1. gas-phase ion-pair formation e⁻ + SrCp → Sr⁺ + Cp⁻ + e⁻: PBE0-D3(BJ)//ωB97X-D3(BJ) (remark: not checked against measurements) thermodynamic energy threshold E_thr at 0 K 6.94 eV
2. gas-phase dissociative ionization e⁻ + SnMe(SiH3) → SnMe + SiH3⁺ + 2 e⁻: r2SCAN-D4//ωB97X-D3(BJ) (remark: not checked against measurements) thermodynamic energy threshold E_thr at 0 K 10.39 eV